Formula; Symmetry; Functional; Mean plasma frequency [eV]
ordered Mg0.25Cd0.75Au; Im-3m; r²SCAN, from the Fermi surface; 8.54
Ca2Zn3Al5; Ibam; r²SCAN, from the Fermi surface; 4.56
Sb1 Sc3 Te2; Immm; r²SCAN+rVV10, from the Fermi surface; 4.19
Cu1 Mg2 Se6; Pnnm; r²SCAN+rVV10, from the Fermi surface; 1.98
Bi3 S4; R-3m; r²SCAN+D4, from the Fermi surface; 2.93
NbO-type WN; -; r²SCAN, from the Fermi surface; 5.46
Ba3 Nb2 O7; I4/mmm; r²SCAN, from the Fermi surface; 3.31
Ge13 Os4 Pr3; Pm-3n; r²SCAN, from the Fermi surface; 1.87
rock-salt ScS; Fm-3m; r²SCAN, from the Fermi surface; 6.71
Hf1 Se1; P4/nmm; r²SCAN+D4, from the Fermi surface; 2.90
Cu2 Ga1 Zn3; P-3m1; r²SCAN, from the Fermi surface; 7.81
Hf1 Ru1 Ta4; P4mm; r²SCAN, from the Fermi surface; 5.76
SnBi3Sb6; R3m; r²SCAN+rVV10, from the Fermi surface; 3.07
Ge1 Te1 Ti1; P4/nmm; r²SCAN+rVV10, from the Fermi surface; 2.96
Au2 Sb1 Sn1; Pmmn; r²SCAN, from the Fermi surface; 6.69
F3 Nb2 O3; C2/c; r²SCAN+rVV10, from the Fermi surface; 3.19
Cu1 Zn1; P-6m2; r²SCAN+rVV10, from the Fermi surface; 8.99
Cu3In; P63/mmc; r²SCAN+rVV10, from the Fermi surface; 8.12
Ir2Sn3; P-3m1; r²SCAN, from the Fermi surface; 4.37
Ag6 Al4 Ge2 O12 Sr1; C2/m; r²SCAN, from the Fermi surface; 3.66
Li1 Sb2; Fm-3m; r²SCAN+rVV10, from the Fermi surface; 10.03
Cu3ZnGa3; R3m; r²SCAN, from the Fermi surface; 7.79
Mo1 N1 O1; I4_1md; r²SCAN, from the Fermi surface; 4.38
K1 Ta1 Te3; Pnma; r²SCAN, from the Fermi surface; 0.30
Li1 S7 Zr4; P-3m1; r²SCAN+rVV10, from the Fermi surface; 2.95
N3 Re1 V5; Cm; r²SCAN, from the Fermi surface; 3.54
Ba2 Bi1 Mg1 O6; Fm-3m; r²SCAN, from the Fermi surface; 1.52
Co1 N1; F-43m; r²SCAN, from the Fermi surface; 4.88
Ca1 S6 Zr3; C2/m; r²SCAN+rVV10, from the Fermi surface; 3.49
K1 O3 Pb1; Pm-3m; r²SCAN+rVV10, from the Fermi surface; 2.74
F12 Ga3 Na2 Zn1; P-1; r²SCAN, from the Fermi surface; 2.77
L12 TiPd3; Pm-3m; r²SCAN, from the Fermi surface; 2.63